Calculated properties

Ir2VTaGe2 (space group P-4m2, tetragonal); DFT (r2SCAN); net magnetization 0.00 Bohr magnetons per atom
Ga3Rh3Ge4 (space group Im-3m, cubic); DFT (r2SCAN); net magnetization 0.00 Bohr magnetons per atom
hafnon (hafnium orthosilicate); DFT (r2SCAN); net magnetization 0.00 Bohr magnetons per atom
GeP3 (space group R-3m); r2SCAN+rVV10; net magnetization 0.00 Bohr magnetons per atom
Sn3Ir2 (space group P6_3/mmc, hexagonal); DFT (r2SCAN); net magnetization 0.00 Bohr magnetons per atom
silicon monosulfide (space group Pnma, orthorhombic); r2SCAN+D4; net magnetization 0.00 Bohr magnetons per atom
YLuB2O6 (space group C2/m, monoclinic); r2SCAN0; net magnetization 0.00 Bohr magnetons per atom
Al2Re3B (space group P4_132, cubic); DFT (r2SCAN); net magnetization 0.00 Bohr magnetons per atom
Ag2RaGeS4 (space group I222, orthorhombic); DFT (r2SCAN); net magnetization 0.00 Bohr magnetons per atom
Cr3Ni2RbCsO12 (space group P2_13, cubic); r2SCAN+U (remark: the magnetic order is undecided); net magnetization 0.05 Bohr magnetons per atom
Ru2Ge (space group Pnma, orthorhombic); DFT (r2SCAN); net magnetization 0.00 Bohr magnetons per atom
alpha-MoO3 (space group Pnma); r2SCAN+rVV10; net magnetization 0.00 Bohr magnetons per atom
AlNd3Se6 (space group Cmc2_1, orthorhombic); HSEsol (remark: 4f moments left out); net magnetization 0.00 Bohr magnetons per atom
KNaCu6S4 (space group Cm); r2SCAN+rVV10; net magnetization 0.00 Bohr magnetons per atom
SrAlO3 (space group Pm-3m); DFT (r2SCAN); net magnetization 0.20 Bohr magnetons per atom
Ac2O2Te5 (space group Cmcm, orthorhombic); rev-vdW-DF2; net magnetization 0.00 Bohr magnetons per atom
Sc4TlKTe8 (space group R3m, rhombohedral); DFT (PBEsol); net magnetization 0.00 Bohr magnetons per atom
Li3PbBi3ZnCl16 (space group P2); r2SCAN+rVV10; net magnetization 0.00 Bohr magnetons per atom
zinc titanium nitride (space group P3m1, trigonal); r2SCANh; net magnetization 0.00 Bohr magnetons per atom
beta-CrPO4 (space group Cmcm); r2SCAN+U; net magnetization 0.00 Bohr magnetons per atom
SrScInO4 (space group Pmc21); DFT (r2SCAN); net magnetization 0.00 Bohr magnetons per atom
Ti6Bi7YO24 (space group P1, triclinic); DFT (r2SCAN); net magnetization 0.00 Bohr magnetons per atom
Ga5ZnGe2N8 (space group P-42m, tetragonal); DFT (r2SCAN); net magnetization 0.00 Bohr magnetons per atom
V4C3 (space group Cmmm, orthorhombic); DFT (r2SCAN); net magnetization 0.00 Bohr magnetons per atom
Na6MgAl4CrO12 (space group Pc); r2SCAN+U (remark: the magnetic order is undecided); net magnetization 0.08 Bohr magnetons per atom
BaSrO2 (space group R-3m); DFT (r2SCAN); net magnetization 0.00 Bohr magnetons per atom
Cd3Se4 (space group C222); r2SCAN+rVV10; net magnetization 0.00 Bohr magnetons per atom
Ta2WRe (space group P4/mmm); DFT (r2SCAN); net magnetization 0.00 Bohr magnetons per atom
Mo4TiN3 (space group Cccm, orthorhombic); DFT-LDA; net magnetization 0.00 Bohr magnetons per atom
Mg12Ba2Ge7 (space group P-6, hexagonal); hybrid DFT (HSE06); net magnetization 0.00 Bohr magnetons per atom
BiSn6Ir5 (space group I4mm, tetragonal); DFT (r2SCAN); net magnetization 0.00 Bohr magnetons per atom
PtCa2O4 (space group Pbca, orthorhombic); DFT (r2SCAN); net magnetization 0.00 Bohr magnetons per atom